First-principles data

compound; system; method; remark; shortest bond from adsorbate N to surface Ti [Å]; largest change in C-N bond length on adsorption [Å]
tBuNH2 adsorbed on bare C54-TiSi2(001); coverage 0.64 per nm², intact; r2SCAN+rVV10; "the thin slab distorts; the surface is metastable, as it has a lower form"; 2.28; 0.029